First-principles data

Formula; Theory; Remark; E_diss at 0 K [eV]
the gas-phase dissociation SnMe3(OAc)⁻ (rearranged) → SnMe3⁻ + OAc; ωB97M-V//ωB97X-D3(BJ); "not checked against measurements; the ion is at best metastable"; 2.59